1. Be1 Ca1 Sm3 in Pm-3m: DFT-PBEsol f-electron excitation energy to the unoccupied bands in the Hubbard-I approximation 5.4 eV
2. U3Sb2As3 in P21/m: DFT-PBEsol f-electron excitation energy to the unoccupied bands in the Hubbard-I approximation 3.8 eV
3. Ce1 Ge2 Ni2 in I4/mmm: DFT-PBEsol f-electron excitation energy to the unoccupied bands in the Hubbard-I approximation 1.4 eV
4. YbVO4 in F-43m: DFT-PBEsol f-electron excitation energy to the unoccupied bands in the Hubbard-I approximation 6.7 eV
5. C1 Ce2 N2 O2 in P-3m1: DFT-PBEsol f-electron excitation energy to the unoccupied bands in the Hubbard-I approximation 3.0 eV
6. SmGa2Al2 in I4/mmm: DFT-PBEsol f-electron excitation energy to the unoccupied bands in the Hubbard-I approximation 5.8 eV
7. Ba1 Eu2 O5 Zn1 in Immm: DFT-PBEsol f-electron excitation energy to the unoccupied bands in the Hubbard-I approximation 7.4 eV
8. Eu1 La1 O2 Se1 in I4mm: DFT-PBEsol f-electron excitation energy to the unoccupied bands in the Hubbard-I approximation 8.0 eV
9. Eu2 In1 N1 in Cmcm: DFT-PBEsol f-electron excitation energy to the unoccupied bands in the Hubbard-I approximation 0.1 eV
10. Bi2 Sm1 in Cmcm: DFT-PBEsol f-electron excitation energy to the unoccupied bands in the Hubbard-I approximation 6.2 eV